Calculated properties

## initially clean Si(100)-p(2×2) buckled-dimer surface with Cl at a coverage of 10.2 × 10¹⁴ cm⁻², one impact of a neutral 25 eV Xe atom, straight down the normal, aimed 1.55 Å off the Cl atom sitting 0.7 Å below the top and 1.81 Å off the Cl atom sitting 1.9 Å below the top, slab at 0 K, depth measured downward from the host's highest atom, negative above
r2SCAN molecular dynamics results
remark: one trajectory, not a mean
potential energy change at 1.3 fs: -0.03 eV
potential energy change at 11.6 fs: 0.02 eV
potential energy change at 22.3 fs: 0.44 eV
potential energy change at 33.3 fs: 2.11 eV
potential energy change at 44.9 fs: 4.46 eV
potential energy change at 57.9 fs: 4.38 eV

## near-interface Si dangling bond with two Si and one Ge back-bonds in the HfO₂/SiO₂/Si-strained Si₀.₇₅Ge₀.₂₅(001) stack, 0.4 Å into the Si0.75Ge0.25 from interface 1, the upper (001) face of Si0.75Ge0.25 against SiO2, total charge 0, reaction: Si-H + H′2 → Si-H′ + HH′
HISS results
remark: one path at one site in one model; more than one step, with one saddle converged; the same calculation in HSE06 missed its lab check
forward barrier height: 3.10 eV
E_a,rev: 2.74 eV

## interfacial Co in the Ir(111)/N-TaN(0001) coincidence interface (N-terminated TaN, WC structure type), A = 1.02 nm² per solute, coincidence lattice of 16:13 surface meshes, azimuthal rotation 13.9°, TaN strained by 2.7% and 2.7%
RPBE results
remark: the same calculation in r2SCAN missed its lab check; an idealized interface, with no sites tried inside the TaN; the fracture surfaces are metastable
Rice-Wang ΔW_sep per solute, solute retained on the cleaved TaN surface (< 0 embrittling): 0.47 eV

## Al₃Ir [P6₃/mmc, #194], rearranged defect originating from N_Al, relaxed from a start on the 4f Al site
RPBE + defect scattering theory results
remark: not checked against measurements; the lattice has imaginary phonons in one or more functionals; may not be converged with the cell's size; a host atom left its site as it relaxed; may depend on the cell's size
isotropic average of the dilute-limit defect resistivity per at.%: 66.3 μΩ cm per at.%

## Zn on Si's site near the interface of amorphous SiO2 on amorphous InGaZnO4, 2.1 Å into the amorphous SiO2 from interface 2, at a site bonded to 4 O
TASK results
remark: one site in one model; shallow levels aren't counted; includes a wider rearrangement of the stack
stable charge state at the VBM of amorphous InGaZnO₄: 0.00 e
stable charge state at the CBM of amorphous InGaZnO₄: -2 e

## antipolar Pbca Hf₀.₅Zr₀.₅O₂ co-doped with 6.25% La on the cation sublattice and 3.12% Cl on the anion sublattice, fully relaxed, single Hf₁₅Zr₁₅La₂O₆₂Cl₂ SQS
r2SCAN+rVV10 results
remark: not checked against measurements
relative energy with respect to the ferroelectric Pca2_1 phase: -18.4 meV per formula unit

## splitting of Si(OSiH₃)₂(OH)-OH (model cluster for SiO₂) at its Si–O bond by aqueous HF with two etchant molecules taking part, 3 additional explicit water molecules, 1 M preassociated etchant, associative pathway
ωB97M-V/SMD//B3LYP-D4 results
remark: this method missed its lab check; in ωB97M-V/SMD it lies below a neighboring minimum, so is no barrier from that side
TS2 free energy referenced to the free reactants (H-transfer step, T = 25 °C): 46.1 kJ mol⁻¹

## N_O defect near the interface of SiO₂ with the polar faces of Al₀.₂₅Ga₀.₇₅N, interface 2 between Al₀.₂₅Ga₀.₇₅N (N face, (000-1)) and amorphous SiO₂, 2.5 Å into the SiO₂, 2 Si nearest neighbours
HSE06 results
remark: one site in one model; this method missed its lab check; includes rebonding
E_T,vert(0→-1) − E_V(Al₀.₂₅Ga₀.₇₅N): 4.09 eV
reorganisation energy released in charge state -1 after vertical charge transition from 0: 1.72 eV
E_T,vert(-1→0) − E_V(Al₀.₂₅Ga₀.₇₅N): 0.80 eV
reorganisation energy released in charge state 0 after vertical charge transition from -1: 1.57 eV
mass-weighted atomic displacement on charge capture or emission, ΔQ (0/-1): 9.3 amu^½ Å

## hydroxylated monoclinic HfO₂(-111) surface carrying 2.3 terminal and 2.3 bridging OH per nm², modified by 0.8 added HCl per nm², recoil ejection of Cl from the surface, T = 0 K, cell area A = 1.31 nm², E_recoil = 6.114 eV, outward and ⊥ surface, outermost Cl bound to 1 surface Hf, single trajectory
r2SCAN molecular dynamics results
attractive force drawing Cl back to the surface after 10.3 fs: 1.70 eV/Å
attractive force drawing Cl back to the surface after 19.3 fs: 1.51 eV/Å
attractive force drawing Cl back to the surface after 29.8 fs: 1.19 eV/Å
attractive force drawing Cl back to the surface after 40.3 fs: 0.93 eV/Å
attractive force drawing Cl back to the surface after 52.3 fs: 0.72 eV/Å

## a-GaZnO (Ga:Zn = 2:1), O atom (bonded to 1 Ga and 2 Zn; 2.94 Å from the defect) at an O vacancy with one H 2.8 Å away (charge -1; as H on metal; the missing O was bonded to 2 Ga and 1 Zn; the metals nearest to the vacant site are Ga at 1.5 Å, Ga at 1.5 Å, Zn at 2.6 Å, Ga at 3.5 Å and Zn at 3.5 Å)
LAK on r2SCAN geometries results
remark: such values missed their lab check; a learned potential made the glass; metals trap two of the electrons
nuclear quadrupole coupling constant C_Q of ¹⁷O: 4.41 MHz

## ZrO2 [P42/nmc], tetragonal structure, in tension along [110], other stresses relaxed
r²SCAN results
remark: past the first instability in r2SCAN
transverse strain ε_⊥ orthogonal to [001] and the load under an applied tensile strain of 35%: -8.4 %
transverse strain ε_⊥ orthogonal to [001] and the load under an applied tensile strain of 37.5%: -8.8 %
transverse strain ε_⊥ orthogonal to [001] and the load under an applied tensile strain of 40%: -9.2 %
transverse strain ε_⊥ orthogonal to [001] and the load under an applied tensile strain of 42.5%: -9.5 %
transverse strain ε_⊥ orthogonal to [001] and the load under an applied tensile strain of 45%: -9.8 %
transverse strain ε_⊥ orthogonal to [001] and the load under an applied tensile strain of 47.5%: -10.1 %

## WC (tungsten carbide) [P-6m2, #187], Fe_W defect
RPBE on r2SCAN geometries results
remark: not checked against measurements
heat of solution of iron (references: bulk Fe and bulk W): 1.96 eV

## amorphous form of In₂O₃, O atom (neighbours In at 2.07 Å (which has 4 O), In at 2.11 Å (5 O), In at 2.14 Å (5 O); 2.1 Å from the defect) at an O vacancy (charge +2; the missing O was bonded to 4 In; nearest metals In at 2.2 Å, In at 2.6 Å, In at 2.7 Å, In at 2.8 Å and In at 3.6 Å), spectral broadening 1 eV, measured ZnO peak used as the energy calibration standard
r2SCAN with half a core hole results
remark: not checked against measurements; a learned potential made the glass; includes a lasting rearrangement of the glass
σ_peak (O K-edge absorption, 1st of 3 peaks): 1.39 Mb
absolute height of the 2nd of 3 peaks in the oxygen K-edge absorption spectrum: 0.75 Mb
O K-edge NEXAFS cross section at the 3rd of 3 maxima: 0.73 Mb

## sodium- and yttrium-codoped wurtzite ZnO, with 16.7% and 16.7% of cation sites occupied, respectively, stress-free, Zn₃₂Na₈Y₈O₄₈ SQS supercell, one configuration, monodomain
HSE06 results
remark: the same calculation in r2SCAN+rVV10 missed its lab check; uncertain, as one strain is very soft
piezoelectric charge constant d31: -15.2 pm/V
piezoelectric charge constant d15: -8.7 pm/V

## zinc blende aluminum phosphide, Mnᵢ defect
r2SCAN with HSE06 band edges results
remark: a lower state may be missing
max. stable charge state q: 2 e
minimum stable charge state: 0.00 e

## Ge (germanium), Si_Ge-Fᵢ complex, at the measured lattice, charge -1, C3v symmetry, local vibrational mode: the 2nd highest of 2, 2-fold degenerate
PBEsol results
remark: the cell may be too small; may depend on the cell's size and k-points
harmonic vibrational frequency: 397 1/cm

## beta-gallium(III) oxide, Mn_Ga defect, neutral defect with 4 unpaired electrons on the octahedrally coordinated Ga site, at 1×10²⁰ cm⁻³, orientation-averaged
PBEsol (partly with r2SCAN force constants) + T-matrix and Boltzmann transport results
remark: the same calculation in r2SCAN missed its lab check; leaves out scattering by the defect's spin or reorientation; probably a little high, from the phonon mesh
κ_L reduction at 300 K: 4.7 %
additional thermal resistivity at 300 K: 2.9 m K/kW

## MoCl₅/SiH₃N(CH₃)₂ thermal ALD of MoSi₂ on Mo/Si-terminated tetragonal MoSi₂(110), doses: 10 Pa for 2 s then 100 Pa for 10 s, with 5 s purges
a mean-field microkinetic model on r2SCAN+rVV10//rev-vdW-DF2 (worse than guessing on published processes) results
remark: this model missed its lab check; some by-products' volatility is assumed; saturation is unsure, as dense layers rebuild the surface; no growth of MoSi2, with solid C favoured; that may be false, as this functional puts deposition too far uphill; the amount may depend on the film's assumed reach
net growth per cycle (GPC) of Mo at 400 °C: 0.00 atoms/nm²
net growth per cycle (GPC) of Si at 400 °C: 0.0063 atoms/nm²

## a 4-atom Re cluster on Cu(100), unreacted with the surface
RPBE results
remark: the same calculation in r2SCAN+rVV10 missed its lab check; the heaped form may be barely stable, or a saddle
total energy difference, heaped or upright configuration minus flat-lying configuration: 1.66 eV

## formation of SiH₃* and H* from SiH₄* on the Ni/Si-terminated NiSi(111) slab with Cl preadsorbed at an areal density of 6.9 nm⁻², supercell area of 1.16 nm²
RPBE//rev-vdW-DF2 results
remark: the reactant is unbound in this method, so this means little
barrier height from the adsorbed reactant to the transition state: 0.43 eV

## amorphous In-Ga-Zn-O (In:Ga:Zn = 2:1:1), O atom (of a hydroxyl; neighbours In at 2.18 Å (which has 5 O), In at 2.30 Å (6 O), In at 2.31 Å (5 O); H at 0.973 Å; 0.97 Å from the defect) at an O vacancy holding two H (charge +2; as one H on metal and a hydroxyl; the missing O was bonded to 1 In, 2 Ga and 1 Zn; nearest metals Ga at 1.7 Å, Zn at 2.0 Å, In at 2.2 Å, Ga at 2.9 Å and In at 3.8 Å)
HSE06 on r2SCAN geometries results
remark: such values missed their lab check; a learned potential made the glass
nuclear quadrupole coupling constant C_Q of ¹⁷O: -6.41 MHz
η_Q: 0.46

## elementary step Zn(C₂H₅)₂* → Zn(C₂H₅)* + C₂H₅* on the Mo(110) surface precovered by acetylacetonate (2.3 per nm²), 1.75 nm² cell, acac: acetylacetonate
RPBE//rev-vdW-DF2 results
remark: the layer has a lower arrangement that the search missed; the clean surface's cell may differ in width
E_TS(covered) − E_TS(clean), both relative to the gas phase: 1.37 eV

## gaseous LaH(NMe2)2⁺, doublet, cation of: bis(dimethylamido)hydridolanthanum
ωB97X-D3(BJ) results
lowest Hirshfeld group spin population among the N(CH3)2 ligands: 0.08
maximum Hirshfeld spin population on a single dimethylamido ligand: 0.93

## galena (lead(II) sulfide) [Fm-3m, #225], Mnᵢ defect
HSE06 results
remark: this charge state isn't settled
nearest-neighbour distance d_NN of Mn (neighbour: S), charge +2: 2.44 Å